{"formula": "TaCu4Al3", "sg": "P4/mmm, no. 123", "xc": "PET-OMat-S (machine-learned potential)", "formation energy [eV/atom]": -0.15}